Computed values

We ran rev-vdW-DF2 on an adlayer of EtCp on Ni/Si-terminated NiSi(010) (axes b < a < c) (supercell area of 1.73 nm²) (remark: not checked against measurements) and found that its mean formation energy per adsorbate (0.6 per nm², against CH4(g) and H2(g)) is 5.16 eV, its mean formation energy per adsorbate (1.2 per nm², against CH4(g) and H2(g)) is 5.30 eV, its mean formation energy per adsorbate (1.7 per nm², against CH4(g) and H2(g)) is 5.40 eV, its mean formation energy per adsorbate (2.3 per nm², against CH4(g) and H2(g)) is 5.56 eV, its mean formation energy per adsorbate (2.9 per nm², against CH4(g) and H2(g)) is 5.80 eV and its mean formation energy per adsorbate (3.5 per nm², against CH4(g) and H2(g)) is 5.96 eV.